Q: What does r²SCAN with independent particles and HSE06's gap, at long wavelengths give for NaNd5Se8 (I-4)?
A: The long-wave birefringence by independent particles is 0.026 and the long-wave refractive index by independent particles is 2.84.

Task: estimate the r²SCAN+U with independent particles and r²SCAN+U's gap, at long wavelengths result for pseudobrookite-type Ti2CoO5.
Answer: long-wave birefringence by independent particles 0.130 and long-wave refractive index by independent particles 2.31

Task: estimate the r²SCAN with independent particles and HSE06's gap, at long wavelengths result for CuHgInTe3 (Cm).
Answer: long-wave birefringence by independent particles 0.146 and long-wave refractive index by independent particles 3.29

Task: estimate the r²SCAN+rVV10 with independent particles and HSE06's gap, at long wavelengths result for the calcium aluminum oxide Ca3Al2O6 (No. 166).
Answer: long-wave birefringence by independent particles 0.020 and long-wave refractive index by independent particles 1.71
In experiments on Ca3Al2O6 (phase not stated), the refractive index is 1.71 (at 589 nm, cubic).

Task: estimate the an independent-particle absorption spectrum (r²SCAN, shifted to HSE06's gap) result for the lithium strontium arsenide LiSrAs (No. 62).
Answer: long-wave birefringence by independent particles 0.036, spread of the onset of absorption between polarisations 0.38 eV, long-wave refractive index by independent particles 2.75, electronic permittivity by independent particles 7.58, limiting solar efficiency of a film 50 nm thick 7.6 % and computed height of the onset of absorption above the band gap 0.51 eV

Task: estimate the r²SCAN with independent particles and HSE06's gap, at long wavelengths result for PbTiB2O6 (No. 148).
Answer: long-wave birefringence by independent particles 0.074 and long-wave refractive index by independent particles 2.06

Task: estimate the r²SCAN with independent particles and HSE06's gap, at long wavelengths result for the yttrium gallium oxide Y3GaO6 (No. 36).
Answer: long-wave birefringence by independent particles 0.032 and long-wave refractive index by independent particles 1.91

Q: What does r²SCAN+rVV10 with independent particles and HSE06's gap, at long wavelengths give for the magnesium mercury telluride MgHgTe2 (No. 160)?
A: The long-wave birefringence by independent particles is 0.122 and the long-wave refractive index by independent particles is 2.82.

Task: estimate the r²SCAN+U with independent particles and r²SCAN+U's gap, at long wavelengths result for NiTeO4 (P21/c).
Answer: long-wave birefringence by independent particles 0.120 and long-wave refractive index by independent particles 2.16

Task: estimate the an independent-particle absorption spectrum (r²SCAN, shifted to HSE06's gap) result for CrScOS2 (No. 62).
Answer: long-wave birefringence by independent particles 0.220, long-wave refractive index by independent particles 2.80, electronic permittivity by independent particles 7.86, limiting solar efficiency of a film 50 nm thick 6.3 % and computed height of the onset of absorption above the band gap 0.29 eV

Task: estimate the r²SCAN with independent particles and HSE06's gap, at long wavelengths result for the barium silver oxide BaAg6O4 (No. 52).
Answer: long-wave birefringence by independent particles 0.021 and long-wave refractive index by independent particles 2.40

Q: What does r²SCAN with independent particles and HSE06's gap, at long wavelengths give for the titanium tin oxide Ti9SnO20 (No. 12)?
A: The long-wave birefringence by independent particles is 0.189 and the long-wave refractive index by independent particles is 2.37.